Computed values

HSE06 (relaxed in HSE06) + transition-state theory with r2SCAN prefactors gives interstitial hydrogen in amorphous indium hafnium oxide (In:Hf = 5:1) (sample #1, 155 atoms) (remark: a learned potential made the glass; the activation energy is too high, to judge by measurements on In-Ga-Zn oxides) a log D (base 10, D in cm²/s) for the +1 charge state at 100 °C of -18.5, a log D (base 10, D in cm²/s) for the +1 charge state at 200 °C of -14.9, a log D (base 10, D in cm²/s) for the +1 charge state at 300 °C of -12.6 and a log D (base 10, D in cm²/s) for the +1 charge state at 400 °C of -10.9.

DD-PBE0 + transition-state theory with r2SCAN prefactors gives interstitial H in amorphous In-Ga-Zn-O with an In:Ga:Zn atomic ratio of 1:3:6 (sample #7, 154 atoms) (remark: a learned potential made the glass; the activation energy is too high, to judge by measurements) a log10 D (cm²/s) at 100 °C, E<sub>F</sub> at the CBM, with trapping in charge state -1 of -21.2, a log10 D (cm²/s) at 200 °C, E<sub>F</sub> at the CBM, with trapping in charge state -1 of -16.8, a log10 D (cm²/s) at 300 °C, E<sub>F</sub> at the CBM, with trapping in charge state -1 of -14.1 and a log10 D (cm²/s) at 400 °C, E<sub>F</sub> at the CBM, with trapping in charge state -1 of -12.1.

HSE06 (relaxed in HSE06) + transition-state theory with r2SCAN prefactors predicts that interstitial H in amorphous In-W oxide (In:W = 5:1) (165-atom sample no. 1) (remark: a learned potential made the glass; the activation energy is too high, to judge by measurements on In-Ga-Zn oxides) has a log D (base 10, D in cm²/s) for the +1 charge state at 100 °C of -19.0, a log D (base 10, D in cm²/s) for the +1 charge state at 200 °C of -15.3, a log D (base 10, D in cm²/s) for the +1 charge state at 300 °C of -12.8 and a log D (base 10, D in cm²/s) for the +1 charge state at 400 °C of -11.1.

HSE06 + transition-state theory with r2SCAN prefactors predicts that interstitial H in amorphous In-Ga-Zn oxide (In:Ga:Zn = 2:2:1) (168-atom sample no. 7) (remark: a learned potential made the glass; the activation energy is too high, to judge by measurements) has a log D (base 10, D in cm²/s) for the +1 charge state at 100 °C of -15.5, a log D (base 10, D in cm²/s) for the +1 charge state at 200 °C of -12.6, a log D (base 10, D in cm²/s) for the +1 charge state at 300 °C of -10.7 and a log D (base 10, D in cm²/s) for the +1 charge state at 400 °C of -9.4.